| crystal | space group | system | theory | remark | result |
|---|---|---|---|---|---|
| the reaction SiH2Cl2* → SiHCl2* + H* on Si-terminated CoSi2(111) precovered with 9.0 Cl per nm² | - | 1.12 nm² cell | harmonic transition-state theory on RPBE//rev-vdW-DF2 | the surface itself rearranges; the layer rearranges into a higher form than its reference, and a lower one may exist; may include a further rebuilding of the surface; a lower path may have been missed | log10 of the reverse rate coefficient in s⁻¹ per surface site at 300 °C, for unit coverages of the reacting species 7.2; log10 of the reactive sticking probability at 300 °C, assuming no blocking by the layer -34.4 |
| wurtzite AlN | P63mc | Ga_Al-Ge_Al, charge 0, spin 1/2, about Cs symmetry, nucleus: Ga with 4 N at 1.93 to 1.98 Å, part of the defect, 3.21 Å from the atom with the most spin | DFT-HSE06 | this charge is never the stable one; rough, as it's sensitive to the k-mesh; the isotropic part lacks core polarization | ⁶⁹Ga principal hyperfine coupling constant (smallest in magnitude) 0.04 MHz; ⁶⁹Ga A-tensor eigenvalue of intermediate magnitude -0.12 MHz; gallium-69 hyperfine parameter along the principal axis of strongest coupling 0.72 MHz |
| CH3OH* dissociation into CH3* and OH* on Rh(211) with 2.8 preadsorbed CH2CHCH2 per nm² | - | in-plane cell area 1.07 nm² | r2SCAN+rVV10//rev-vdW-DF2 | the same calculation in rev-vdW-DF2 missed its lab check on clean surfaces' barriers; the slab's lower magnetic state isn't used | activation energy (E_a) relative to the adsorbed reactant state 1.85 eV; reverse activation barrier from the separately adsorbed products 2.35 eV; E_a,app (from the gas-phase reactant) 1.06 eV; TS energy shift, covered minus clean surface, gas-referenced 0.60 eV |
| one Au adatom on strained Cu(110) (ε_xx = ε_yy = +3%) | - | - | r2SCAN+rVV10 | - | nearest-neighbor Cu distance at the saddle point of the minimum-barrier hop 2.45 Å; elevation above the unadsorbed surface's outermost atom at the activated state of the easiest hop 1.27 Å; Bader charge in the transition state (TS) of the easiest hop -0.40 e; size of the adatom's Hirshfeld spin moment at the activated state of the easiest hop 0.00 μB |
| gaseous NMe | - | name: methylnitrogen | G0W0@ωB97X-D3(BJ)//ωB97X-D3(BJ) | not checked against measurements | binding energy of occupied level 7 counted down from the HOMO, degenerate levels counted once 21.5 eV; binding energy of occupied level 8 counted down from the HOMO, degenerate levels counted once 26.4 eV; binding energy of occupied level 9 counted down from the HOMO, degenerate levels counted once 28.2 eV |
| rutile GeO2 | P42/mnm | Sb on Ge's site next to a vacancy of Ge, in its lowest form at each charge | DD-r2SCAN | the supercell may bias an open shell's anisotropy; not checked against measurements | lowest eigenvalue of the elastic dipole tensor in charge state -2, with the Fermi level at the VBM (positive for lattice expansion) 11.2 eV; middle eigenvalue of the elastic dipole tensor, charge state -2, E_F at the valence band maximum (positive for lattice expansion) 21.5 eV; maximum eigenvalue of the elastic dipole tensor P_ij for q = -2 and E_F = E_VBM (positive = expansive) 22.7 eV |
| ZB GaAs | - | W_Ga, charge 0, spin 1/2, about D2d symmetry, nucleus: Ga with 4 As at 2.45 to 2.47 Å, 4.02 Å from the atom with the most spin, mean of 8 alike | DD-PBE0 on HSE06 geometries | the ground state is unsure | ∫(ρ↑ − ρ↓) dV over the atom's Voronoi cell 0.004 electrons |
| zero-bias junction of w-Al0.67Sc0.33N(0001) with Ti-terminated TiN(111) on both sides | - | 8 cation planes thick, ordered alloy with zigzag chains of the rarer cation, rock-salt TiN strained to fit the film, single domain, with In in place of all the outermost cations at its top interface | r2SCAN+rVV10 | not checked against measurements; the electrode is strained by up to 5.6%; an interface reacted; such voltages were far off in lab checks, mostly with the wrong sign | (φ_n^top − φ_n^bottom)/e at zero displacement field 0.47 V |
| fluorinated m-HfO2(-111) slab with 18.3 F atoms per nm² of surface | - | I atom (bonded to Hf; one of 3 alike) of intact adsorbed HfI4, 0.76 nm⁻² coverage | PBEsol ΔSCF on r2SCAN+rVV10 geometries | its lab check passed, but had no case like this; the surface is metastable, as it has a lower form; at best metastable, as a reacted form is lower; a bond of the surface opens | I 3d5/2 binding energy (referenced to the vacuum level of the adsorbate-free surface, calibrated to one measured line) 625.18 eV |
| GaN | P63mc | Be interstitial at an a-type TED, Burgers vector 1/3⟨11-20⟩, line along [0001], glide plane (1-100), core structure: 8 ring, one defect per 10.4 Å of line | HSE06 on r2SCAN geometries | not checked against measurements | most stable charge state at the dislocation core with the Fermi level at mid-gap 0.00 e; lowest-formation-energy charge state in the bulk crystal, E_F at midgap 2 e; core-site defect level (+2/0) above bulk E_v 1.17 eV; core-site defect level (0/-1) above bulk E_v 2.16 eV; core-site defect level (-1/-2) above bulk E_v 2.31 eV |
| 4H-SiC | - | Si_C-F_i, 4H polytype, charge 0, spin 1/2, on the hexagonal site of C, about Cs symmetry, nucleus: C with 4 Si at 1.86 to 1.90 Å, 3.17 Å from the atom with the most spin | DFT-HSE06 | this charge is never the stable one | carbon-13 contact hyperfine coupling 21.0 MHz; b(¹³C) (where A∥ = a + 2b) 6.34 MHz; ∫(ρ↑ − ρ↓) dV over the atom's Voronoi cell 0.060 electrons; integrated s spin density inside the atomic PAW sphere 0.004 electrons; PAW-sphere p spin population of the atom 0.032 electrons |
| Ge(110) with 1 ML on-top H (one per top Ge) and 26.5 O/nm² adsorbed | - | removal of one surface atom as GeO(g), surface area of 1.36 nm² per cell | HSE06//r2SCAN+rVV10 | not checked against measurements; a rebuilt layer, which a real surface needn't reach; an upper bound | ΔE_removal at the most favorable site found, with any ligands drawn from the surface 2.17 eV |